compound & symmetry & case & theory & result & measured \\
\hline
Sc7Pt2Te2 & Imm2 & - & r²SCAN+rVV10 & calculated band-gap energy 0.0 eV & - \\
CaFeAs2O7 & P21/c & - & r²SCAN+U & ΔE_f -1.9 eV atom⁻¹ & - \\
Cu7V6O19 & P-1 & - & r²SCAN+U & largest atomic magnetic moment 0.66 μB; magnetization 0.00 T; magnetic energy difference ΔE = E_other − E_FM (lowest-energy other order) -4 meV per magnetic atom & - \\
Ca2PN3 & Cmce, #64 & - & diffusion Monte Carlo on cohesion (with LDA's fixed nodes, against r²SCAN) & cohesive energy correction ΔE_coh from diffusion quantum Monte Carlo -0.14 eV atom⁻¹ & - \\
CaRuO4 & Pbcn, #60 & - & r²SCAN+DMFT at 600 K & share of the density of states projected onto magnetic ions at the poorer edge of that gap 0.00 % & - \\
GaAl2N3 & Cm, #8 & - & r²SCAN & incompressibility 206 GPa & - \\
A15 Ti3Pt & - & (211) slab & r²SCAN & WF 3.9 eV & - \\
Li2CaSiO4 & I-42m & - & diffusion Monte Carlo on cohesion (with LDA's fixed nodes, against r²SCAN) & cohesive energy correction ΔE_coh from diffusion quantum Monte Carlo 0.01 eV atom⁻¹ & - \\
chalcopyrite ZnSiP2 & I-42d & (100) surface & r²SCAN+rVV10 & γ_surf 1.3 J m⁻² & - \\
Mo2Ni3Ge & P63/mmc, #194 & - & PBEsol & calculated band-gap energy 0.0 eV & - \\
Ca6ZrO8 & Fm-3m, #225 & - & HSE06 & calculated band-gap energy 5.8 eV & - \\
MgSn2O5 & Cmcm, #63 & - & r²SCAN & ΔE_f -2.1 eV atom⁻¹ & - \\
(ClOF2)(AsF6) & Pna21 & - & r²SCAN+rVV10 & incompressibility 18 GPa & - \\
silica (SiO2) & Cm, #8 & - & diffusion Monte Carlo on cohesion (with LDA's fixed nodes, against r²SCAN) & cohesive energy correction ΔE_coh from diffusion quantum Monte Carlo 0.04 eV atom⁻¹ & - \\
RbBaBr3 & R3c, #161 & - & r²SCAN+rVV10 & shear modulus G 4 GPa; tensile modulus 10 GPa & - \\
Cs2Ni3S4 & Fmmm, #69 & - & r²SCAN & cell volume per atom 25 A^3/atom & - \\
Mn3Si & I4/mmm & - & PBEsol+DMFT at 600 K with a fixed double counting, paramagnetic & PM-state E_gap (DMFT) 0.0 eV; max. local √⟨m_z²⟩ (DMFT) 2.73 μB; largest dynamically screened local magnetic moment along a single axis in the paramagnetic phase (DMFT) 2.15 μB & Mn3Si (Fm-3m): band gap 0 eV (metallic, no gap) \\
Ba3LaH8 & Pm-3m, #221 & (111) slab & r²SCAN & WF 2.3 eV & - \\
KBaPS4 & Pnma, #62 & - & diffusion Monte Carlo on cohesion (with LDA's fixed nodes, against r²SCAN) & cohesive energy correction ΔE_coh from diffusion quantum Monte Carlo -0.03 eV atom⁻¹ & - \\
BaIn2Sb4 & Pnma, #62 & - & r²SCAN+rVV10 & shear modulus G 23 GPa; tensile modulus 57 GPa & - \\
Li2Pt & P6/mmm, #191 & - & the RPA on formation and cohesion (on r²SCAN's orbitals) & RPA cohesive energy 3.33 eV atom⁻¹; RPA energy of formation ΔE_f -0.51 eV atom⁻¹ & - \\
Bi6Zn2Ru8O27 & C2, #5 & (111) slab & r²SCAN & γ_surf 1.0 J m⁻² & - \\
LuCu6O8 & Fm-3m, #225 & - & r²SCAN+U & ΔE_f -1.3 eV atom⁻¹ & - \\
HfWO4 & Cmmm & - & r²SCAN & volumetric mass density 9.80 g/cm3; ΔE vs. competing phases 194 meV per atom; cohesive energy (E_coh) 7.04 eV atom⁻¹ & - \\
brownmillerite Sr2In2O5 & Ima2, #46 & (010) slab & r²SCAN & γ_surf 1.1 J m⁻² & - \\
LiMn(CO3)2 & P-1, #2 & - & r²SCAN & largest atomic magnetic moment 3.35 μB; magnetization 0.00 T; magnetic energy difference ΔE = E_other − E_FM (lowest-energy other order) -10 meV per magnetic atom & - \\
ordered CdTe0.2Se0.8 & P3m1, #156 & - & r²SCAN & cell volume per atom 30 A^3/atom & - \\
Nb5C2 & C2/c, #15 & - & r²SCAN & shear modulus G 76 GPa; tensile modulus 206 GPa & - \\
Fe11Ti5O24 & P1 & - & r²SCAN+U & ΔE_f -2.2 eV atom⁻¹ & - \\
Mn2CoSn & Imm2, #44 & (100) slab & r²SCAN & γ_surf 1.3 J m⁻² & - \\
BiSbTe3 & R3m, #160 & - & r²SCAN+rVV10 & ΔE_f -0.2 eV atom⁻¹ & - \\
Cs2Mg(SO4)2·6H2O & P21/c, #14 & - & r²SCAN+U+rVV10 & net spin moment 0.0 μB per atom & - \\